First-principles data

Tl2MgMnCl6 (P2_1/c) was studied in r2SCAN+U+rVV10, where its net magnetic moment equals 0.00 μB per atom.